r²SCAN on r²SCAN+rVV10 geometries gives intact adsorbed N2O on bare Al(111) (coverage 0.91 per nm²) (remark: at best metastable, as a reacted form is lower) a work function with the adsorbate of 4.51 eV.
r²SCAN on r²SCAN+rVV10 geometries gives intact adsorbed SiMe3(NMe2) on adsorbate-free Pt(111) (at a coverage of 0.94/nm²) a work function with the adsorbate of 4.22 eV.
r²SCAN on r²SCAN+rVV10 geometries gives intact adsorbed Si(nPr)(OMe)3 on Ru(0001)-p(2×2)-O (θ = 1/4, hcp sites) (at a coverage of 0.57/nm²) a work function with the adsorbate of 4.32 eV.
r²SCAN on r²SCAN+rVV10 geometries predicts that reacted Co(CO)3(NO) (split into C2CoNO3 (on Ir) and CO (on Ir and O)) on p(2×2)-O/Ir(111) (0.25 ML, fcc hollow) (at a coverage of 0.98/nm²) (remark: other products may be lower) has a work function with the adsorbate of 5.93 eV.
r²SCAN on r²SCAN+rVV10 geometries gives the adsorbed product of the step SiMe3(NMe2) → SiMe3* + NMe2* on adsorbate-free Au(111) (at a coverage of 0.86/nm²) (remark: the real surface's full reconstruction is left out; the product may have lower forms) a work function with the adsorbate of 4.28 eV.
r²SCAN on r²SCAN+rVV10 geometries gives intact adsorbed Zr(NMe2)4 on adsorbate-free Cu(111) (at a coverage of 0.67/nm²) a work function with the adsorbate of 3.62 eV.
r²SCAN on r²SCAN+rVV10 geometries predicts that intact adsorbed MgCp2 on bare W(110) (coverage 0.88 per nm²) (remark: partly dissociated, with a bond stretched by over 18%) has a work function with the adsorbate of 3.57 eV.
r²SCAN on r²SCAN+rVV10 geometries gives reacted SiI4 (split into I2Si (on Ta) and 2 × I (on Ta)) on distorted form of the adsorbate-free c-TaN(100) surface (at a coverage of 0.65/nm²) (remark: the thin slab distorts; the surface is metastable, as it has a lower form; other products may be lower) a work function with the adsorbate of 4.49 eV.
r²SCAN on r²SCAN+rVV10 geometries gives intact adsorbed MeNH2 on adsorbate-free Mo(110) (at a coverage of 0.89/nm²) a work function with the adsorbate of 3.84 eV.
r²SCAN on r²SCAN+rVV10 geometries predicts that reacted RuCp2 (split into C5H5Ru (on Rh) and C5H5 (on Rh)) on adsorbate-free Rh(111) (at a coverage of 1.01/nm²) (remark: other products may be lower) has a work function with the adsorbate of 3.88 eV.
r²SCAN on r²SCAN+rVV10 geometries gives intact adsorbed C2H4 on adsorbate-free Co(0001) (at a coverage of 1.19/nm²) a work function with the adsorbate of 4.31 eV.
r²SCAN on r²SCAN+rVV10 geometries predicts that intact adsorbed SnCl4 on clean TiN(100) surface (at a coverage of 0.86/nm²) has a work function with the adsorbate of 3.85 eV.